[r2SCAN] LaMgCo2Ge2 [P4mm]: asymptotic Curie temperature = 174 K
[HSE06 + spin-orbit coupling] CdSe–InP0.6875Sb0.3125 heterointerface, pseudomorphic on InAs0.9375Sb0.0625(110): calculated Eg(InP0.6875Sb0.3125) = 0.534 eV
[G0W0 and the Wannier-Mott model, for the lowest exciton, which may be dark or indirect] chalcopyrite AgInS2, structure from r2SCAN relaxation (remark: with the binding by the Wannier–Mott model): calculated optical energy gap = 1.68 eV; vs experimental value: band gap 1.91 eV (chalcopyrite, 300 K, direct, photoconductivity)
[r2SCAN+rVV10] Au1 Ba8 Sb5 [I-4, no. 82]: principal EFG component Vzz at the Au site = -0.90 ×10²¹ V/m², EFG asymmetry parameter η at the Au site = 0.00, unsigned quadrupole coupling constant (QCC) of Au = 11.9 MHz, highest Au NQR frequency = 5.93 MHz
[r2SCAN + spin-orbit coupling] Y2CoNi3 [R-3m]: Ni orbital moment for magnetization along [0.05 0.10 1] = 0.015 μ_B, Co orbital moment for magnetization along [0.05 0.10 1] = 0.084 μ_B
[DD-RSH-CAM] Ag1 In1 O8 S2 [C2/m, no. 12], missing oxygen atom, 4i site at (0.27, 0, 0.11) (remark: further charges may be stable): transition level ε(2+/0) measured from the VBM = 2.68 eV, transition level ε(2+/0) measured down from the CBM = 4.41 eV
[r2SCAN + spin-orbit coupling] Au1 Ni1 Pt6 [P4/mmm, no. 123]: orbital magnetic moment of nickel with spins along c = 0.032 μ_B, Ni orbital moment for magnetization along the a axis = 0.025 μ_B
[r2SCAN+U] Cr1 O10 Si4 Sr1 [P4/ncc, no. 130], calculated at 300 K: 50% thermal conductivity accumulation frequency at 100 nm grain size = 122 cm⁻¹